Calculated properties

Q: What does HSE06 at r²SCAN's lattice give for Al at the Zr position paired with Si at the Zr position in baddeleyite (zirconium(IV) oxide) (defect charge -1, C1 point symmetry)?
A: The mean distance from Si to 4 O neighbours (for the defect's Si, 72-site cell, one k-point) is 1.651 Å and the mean distance from Al to 2 O neighbours (for the defect's Al, 72-site cell, one k-point) is 1.890 Å.

Task: estimate the RPBE at r²SCAN's lattice result for Si at the Ga position paired with an O interstitial in monoclinic gallium sesquioxide (q = +1, Ga (4-fold) and O (3-fold) sites, Cs symmetry).
Answer: mean distance from Si to 4 O neighbours (for the defect's Si) 1.646 Å and bond length O-O (at the defect) 1.445 Å

Q: What does r2SCAN give for Sb at the Ge position paired with Si at the Ge position in rutile germanium(IV) oxide (C2v-symmetric defect, net charge +1)?
A: The mean distance from Si to 4 O neighbours (for the defect's Si) is 1.785 Å and the net spin moment is 0 μB.